- HgWO4 in C2/c, monoclinic: r2SCAN0 (remark: doubtful: it includes the strain energy of another functional's geometry) structural energy difference relative to the I41/a form -6.19 meV/atom
- rutile NbO2 in P4_2/mnm, tetragonal: revTPSS (remark: doubtful: it includes the strain energy of another functional's geometry) structural energy difference relative to the I41/a form 30.31 meV/atom
- HfZrO4 in Cmmm: DFT-LDA (remark: doubtful: it includes the strain energy of another functional's geometry) structural energy difference relative to the I41/a form 61.60 meV/atom